Simulation summary

Crystal  Symmetry  Case  Functional  Result
triclinic AgB2S4O16  P-1, #2  (110) facet, terminated by O over a half layer of O, S (out of SO), O (out of SO), a half layer of O, O, B, S, O and O  r²SCAN  O surface-atom displacement along the outward normal, referenced to the slab center -0.37 Å
tetragonal Sr5Sb3F  I4/mcm, #140  (112) facet, terminated by a half layer of Sr2F2 over Sr  r²SCAN+rVV10  Sr surface-atom displacement along the outward normal, referenced to the slab center -0.35 Å; F surface-atom displacement along the outward normal, referenced to the slab center -0.22 Å
delafossite platinum cobaltate  -  (01-12) facet, terminated by O over CoPt  r²SCAN+U  O surface-atom displacement along the outward normal, referenced to the slab center -0.04 Å
double perovskite Ba2LuIrO6  -  (111) facet, terminated by a half layer of Lu over BaO3  r²SCAN  Lu surface-atom displacement along the outward normal, referenced to the slab center -0.23 Å
tetragonal NdRh2P2  P4/nmm, #129  (100) facet, terminated by NdRh2P2 over NdRh2P2  r²SCAN  Nd surface-atom displacement along the outward normal, referenced to the slab center -0.05 Å
orthorhombic RbCaBr3 (rubidium calcium bromide)  Pnma, #62  (100) facet, terminated by 2 Br over Rb  r²SCAN+rVV10  Br surface-atom displacement along the outward normal, referenced to the slab center -0.19 Å
HfTe4  P4/mcc  (100) surface, ending in Te over Te and Hf  r²SCAN+rVV10  Te surface-atom displacement along the outward normal, referenced to the slab center -0.20 Å
PuCo2Si2  I4/mmm  (101) surface, ending in half a plane of Pu over Co  r²SCAN  Pu surface-atom displacement along the outward normal, referenced to the slab center -0.10 Å
Cu3AsSe2S2  C2  (001) surface, ending in half a plane of Cu over Se  r²SCAN  Cu surface-atom displacement along the outward normal, referenced to the slab center -1.04 Å
orthorhombic Sr7GeN6  Pbcn, #60  (100) facet, terminated by Sr over Sr and N  r²SCAN  Sr surface-atom displacement along the outward normal, referenced to the slab center -1.41 Å
orthorhombic SrMg4Ga  Cmcm, #63  (010) facet, terminated by a half layer of Mg over Mg  r²SCAN  Mg surface-atom displacement along the outward normal, referenced to the slab center -0.32 Å
orthorhombic BaAg  Pnma, #62  (101) facet, terminated by Ba over Ba and Ag  r²SCAN  Ba surface-atom displacement along the outward normal, referenced to the slab center -0.18 Å